Calculated properties

Task: estimate the r2SCAN result for CaPbF6 (space group R-3).
Answer: V/N 16.9 Å3/atom

Q: What does PBE give for tetragonal FeSb2O6 (space group P42/mnm, tetragonal)?
A: The crystallographic density D_x is 6.08 g/cc, the signed distance to the hull of all other phases (positive above) is 4 meV/atom, the cohesive energy is 4.51 eV/atom and the electronic density of states at the Fermi level N(E_F) is 0.21 per eV per atom.

Task: estimate the r²SCAN+D4 result for triclinic Si3H3OBr7·H2O (space group P1, triclinic).
Answer: heat of formation -0.88 eV/atom

Q: What does r2SCAN give for orthorhombic W2VNb (space group Immm, orthorhombic)?
A: The magnetic moment is 0.00 μB per atom.

Task: estimate the r2SCAN result for tetragonal KHF2.
Answer: magnetic moment 0.00 μB per atom

Task: estimate the HSE06 result for RaThF6 (space group R-3c).
Answer: computed band gap 8.34 eV

Q: What does r²SCAN+rVV10 give for rhombohedral ordered TlI0.5Br0.5 (space group R-3m, rhombohedral)?
A: The heat of formation is -0.81 eV/atom.

Q: What does r2SCAN give for rhombohedral Re3MoHf2 (space group R-3m, rhombohedral)?
A: The V/N is 17.3 Å3/atom.

Task: estimate the r2SCAN result for cubic PtRhGd2 (space group Fm-3m, cubic).
Answer: magnetic moment 3.57 μB per atom

Q: What does PBE give for cubic PtTm3 (space group Pm-3m, cubic)?
A: The V/N is 23.9 Å3/atom.

Task: estimate the PBE result for cubic Fe4TaSc (space group F-43m, cubic).
Answer: V/N 13.6 Å3/atom

Q: What does r2SCAN give for rhombohedral CeSrN2 (space group R-3m, rhombohedral)?
A: The heat of formation is -1.40 eV/atom.

Task: estimate the r²SCAN+U+rVV10 result for trigonal CoCa2O2Br2 (space group P3m1, trigonal).
Answer: crystallographic density D_x 4.07 g/cc and signed distance to the hull of all other phases (positive above) 185 meV/atom

Q: What does r²SCAN+U give for monoclinic MnPb2SiO6 (space group C2/c, monoclinic)?
A: The magnetic moment is 0.30 μB per atom.

Q: What does r2SCAN give for CaEu2BN3 (space group P4/mmm)?
A: The largest local moment is 6.51 μB, the saturation magnetic polarisation J_s is 1.50 T, the abs((N_↑ − N_↓)/(N_↑ + N_↓)) at E_F is 100 % and the energy gain of the FM state over the most stable alternative spin configuration is 3 meV per magnetic atom.

Q: What does HSE06 give for Na3Sn2NbN4 (space group P-3m1)?
A: The computed band gap is 1.92 eV.